First-principles data

At the HSE06@PBE level, AlGaN2 in Pmc21 (1 + 1 superlattice) shows a calculated electronic band gap of 4.13 eV.